Simulation summary

crystal, symmetry, case, functional, remark, defect formation energy [eV]
VWN₂, #44, "neutral W vacancy defect (Va_W), 32-atom cell, from the pure elements", PET-OMAD-S (machine-learned potential), -, 0.12
HfZrO₄, #115, "neutral Hf vacancy defect (Vac_Hf), 24-atom cell, from the pure elements", LDA, doubtful: it includes the strain energy of another functional's geometry, 17.70